Computed values

compound & symmetry & system & method & remark & result \\
\hline
(010) Cu$_{2}$Al$_{5}$ surface & P-1 & slab thickness = 11.3 Å & LDA & - & mean distance to the nearest neighbour 2.544 Å; distance between the film's outermost nuclei 10.55 Å; shortest distance between two atoms 2.516 Å \\
CoNiO$_{4}$ & P2/m & nanosheet, 2-layer slab & PBE+D3(BJ) & - & mean distance to the nearest neighbour 1.871 Å; height between the outermost atoms 6.296 Å; mean spacing of the layers 4.414 Å \\
(001) CrB-type BaPb surface & Cmcm & slab thickness = 9.6 Å & PBEsol & - & mean distance to the nearest neighbour 3.340 Å; distance between the film's outermost nuclei 7.425 Å; shortest distance between two atoms 3.017 Å \\
(11-20) wurtzite InN surface & - & slab thickness = 9.0 Å & PBE & - & mean distance to the nearest neighbour 2.139 Å; distance between the film's outermost nuclei 7.248 Å; shortest distance between two atoms 2.083 Å \\
(110) LiPS$_{3}$ surface & C2/m & slab thickness = 11.3 Å & PBE & - & mean distance to the nearest neighbour 2.127 Å; distance between the film's outermost nuclei 9.715 Å; shortest distance between two atoms 1.969 Å \\
(10-11) ZrCo$_{6}$Ge$_{6}$ surface & P6/mmm & slab thickness = 3.8 Å & PBE & - & mean distance to the nearest neighbour 2.338 Å; distance between the film's outermost nuclei 4.414 Å; shortest distance between two atoms 2.246 Å \\
Hg5Se2Te3 & R3m & (11-20) surface, 9.2 Å film & PBE & - & mean distance to the nearest neighbour 2.707 Å; distance between the film's outermost nuclei 7.733 Å; shortest distance between two atoms 2.626 Å \\
HfZrTaS$_{6}$ & Cm & nanosheet, 1 monolayer & PBE+D3(BJ) & - & mean distance to the nearest neighbour 2.502 Å; height between the outermost atoms 3.019 Å; lattice constant a 3.518 Å; lattice constant b 18.34 Å \\
(010) GeSnO$_{4}$ surface & Cmmm & slab thickness = 13.3 Å & PBE & - & mean distance to the nearest neighbour 1.956 Å; distance between the film's outermost nuclei 12.60 Å; shortest distance between two atoms 1.870 Å \\
(10-10) MgPdO$_{2}$ surface & R-3m & slab thickness = 5.3 Å & PBEsol & - & mean distance to the nearest neighbour 1.947 Å; distance between the film's outermost nuclei 4.832 Å; shortest distance between two atoms 1.902 Å \\
(110) NiFe surface & P4/nmm & slab thickness = 3.5 Å & PBE & - & mean distance to the nearest neighbour 2.423 Å; distance between the film's outermost nuclei 1.713 Å; shortest distance between two atoms 2.397 Å \\
(11-20) ZrMoN$_{2}$ surface & P-6m2 & slab thickness = 5.5 Å & PBE & - & mean distance to the nearest neighbour 2.096 Å; distance between the film's outermost nuclei 4.324 Å; shortest distance between two atoms 2.022 Å \\
(11-20) FeNiSi$_{4}$ surface & R-3m & slab thickness = 3.8 Å & PBE & doubtful & mean distance to the nearest neighbour 2.308 Å; distance between the film's outermost nuclei 2.104 Å; shortest distance between two atoms 2.282 Å \\
SnGeSb$_{4}$Se$_{8}$ & Cm & nanosheet, 1 monolayer & PBE+D3(BJ) & - & mean distance to the nearest neighbour 2.771 Å; height between the outermost atoms 10.61 Å; lattice constant a 3.995 Å; lattice constant b 6.923 Å \\
(100) gamma-TiCu surface & P4/nmm & slab thickness = 7.8 Å & PBE & - & mean distance to the nearest neighbour 2.583 Å; distance between the film's outermost nuclei 6.162 Å; shortest distance between two atoms 2.535 Å \\
(010) PtNiCu$_{2}$ surface & C2/m & slab thickness = 3.9 Å & PBEsol & - & mean distance to the nearest neighbour 2.454 Å; distance between the film's outermost nuclei 2.581 Å; shortest distance between two atoms 2.295 Å \\
(110) AlN surface & F-43m & slab thickness = 10.9 Å & PBE & - & mean distance to the nearest neighbour 1.866 Å; distance between the film's outermost nuclei 9.324 Å; shortest distance between two atoms 1.796 Å \\
Mn3Ir & P63/mmc & (0001) surface, 4.0 Å film & PBEsol & doubtful & mean distance to the nearest neighbour 2.334 Å; distance between the film's outermost nuclei 1.968 Å; shortest distance between two atoms 2.302 Å \\
(110) rock-salt HfC surface & - & slab thickness = 6.6 Å & PBE & - & mean distance to the nearest neighbour 2.171 Å; distance between the film's outermost nuclei 4.706 Å; shortest distance between two atoms 2.161 Å \\
AuCuSn2 & P-3m1 & (11-20) surface, 4.3 Å film & PBE & - & mean distance to the nearest neighbour 2.640 Å; distance between the film's outermost nuclei 2.404 Å; shortest distance between two atoms 2.630 Å \\
rutile VO2 & P42/mnm & (100) surface, 4.5 Å film & LDA & - & mean distance to the nearest neighbour 1.770 Å; distance between the film's outermost nuclei 4.185 Å; shortest distance between two atoms 1.767 Å \\
ZnS & - & (110)-cut slab, approx. thickness 10 Å, Se instead of the outermost S & PBEsol & - & mean distance to the nearest neighbour 2.300 Å; height between the outermost atoms 8.220 Å; distance from a replaced site to the nearest atom of the rest of the film 2.347 Å \\
(0001) A7 Sb surface & - & slab thickness = 11.1 Å & PBEsol & - & mean distance to the nearest neighbour 2.912 Å; distance between the film's outermost nuclei 8.910 Å; shortest distance between two atoms 2.908 Å \\
CoCu & P2/m & (001) surface, 18.2 Å film & PBEsol & - & mean distance to the nearest neighbour 2.412 Å; distance between the film's outermost nuclei 16.32 Å; shortest distance between two atoms 2.363 Å \\